Computed values

[r²SCAN] Sr4Zn [I4/mmm], Li at the Zn position (Li_Zn), site fraction 1/5: a-axis lattice constant = 4.080 Å, lattice constant c = 27.29 Å, doped-site bond distance d_avg, averaged over the 8 nearest neighbours = 3.537 Å, atomic volume change ΔΩ/Ω_0 = 1.725 %
[HSE] FeRu2B3 [R32]: v_L (polycrystal) = 8.341 km/s, isotropic aggregate V_S = 4.837 km/s, elastic-constant Debye temperature T_D = 761.0 K
[GGA-PBEsol] TlI3 [Pnma], (001) surface, 19.1 Å film: γ_surf = 0.1 J/m²
[HSE] TaWMo5 [I4mm], neutral Mo vacancy (site 4 of 5), 35-atom cell: density of electronic states g(E) within roughly 0.4 eV on either side of the Fermi level = 0.457 states/eV per atom